First-principles data

1. InAlAsN [Pmm2]: PBE+D3 average volume per atom 18.6 Å3/atom